First-principles data

β-Ga2O3 in No. 12, pair made of a calcium-on-gallium substitution and an oxygen monovacancy, q = 0, S = 1/2, O site (3 Ga neighbors, d_avg = 1.91 Å) and Ga site (6 O neighbors, d_avg = 2.00 Å), point group ~C1 by PBEsol on HSE06 geometries (remark: this charge is never the stable one) => total net spin on calcium atoms 0.08 electrons, total net spin on gallium atoms 0.54 electrons, total net spin on oxygen atoms 0.38 electrons